At the transition-state theory on r2SCAN+rVV10 level, MoO2Cl2 adsorbed on a full inhibitor layer of 2,2,6,6-tetramethyl-3,5-heptanedione (enol) (bound by Hthd + OH* → C11H19O2* + H2O; 1.4 per nm²) on amorphous SiO₂ surface bearing 4.1 OH groups per nm² (1.45 nm² surface unit cell) (remark: not checked against measurements; one patch of a glass that a learned potential made; the reference layer relaxed to a lower form; the slab has a lower form; with estimated vibrations) shows an Arrhenius E_des for intact molecular desorption at 400 °C of 0.61 eV, a log10 of the prefactor of molecular desorption in s⁻¹ at 400 °C of 17.6, a log10 of the rate coefficient for molecular desorption in s⁻¹ at 250 °C of 11.6 and a log10 of the rate coefficient for molecular desorption in s⁻¹ at 400 °C of 13.0. At the transition-state theory on ωB97M-V//r2SCAN+rVV10 level, methoxo(methyl)bis(methylcyclopentadienyl)hafnium adsorbed on amorphous Si3N4 with 4.3 NH2 and 4.3 NH per nm² (1.16 nm² cell) (remark: not checked against measurements; one patch of a glass that a learned potential made; the slab has a lower form) shows an Arrhenius E_des for intact molecular desorption at 250 °C of 1.06 eV, a log10 of the rate coefficient for molecular desorption in s⁻¹ at 150 °C of 7.0, a log10 of the rate coefficient for molecular desorption in s⁻¹ at 250 °C of 9.5, a log10 of the rate coefficient for molecular desorption in s⁻¹ at 350 °C of 11.1 and a log10 of the rate coefficient for molecular desorption in s⁻¹ at 450 °C of 12.2.